When monoclinic Pb₄At₅I₃ (Cm, No. 8) is calculated with HSE06 hybrid DFT (remark: doubtful: it includes the strain energy of another functional's geometry), the formation energy referenced to the P63mc phases of PbAt₂ and PbI₂ is 0.505 meV atom⁻¹.